Simulation summary

HSE06 hybrid DFT run on O interstitial near the amorphous HfO2/amorphous SiO2 interface, 6.0 Å from interface 1 in a-HfO2, bonded to 2 O for q = +2 and to 3 Hf for q = -2 (remark: one site in one model; this method missed its lab check; includes rebonding) finished: vertical charge transition level above the VBM of amorphous HfO2 (charge +1 → 0) = 3.29 eV, reorganization energy in the final charge state, q = +1 → 0 = 1.87 eV, vertical charge transition level above the VBM of amorphous HfO2 (charge 0 → +1) = -0.10 eV, reorganization energy in the final charge state, q = 0 → +1 = 1.51 eV, ΔQ (+1/0) = 6.1 amu^½ Å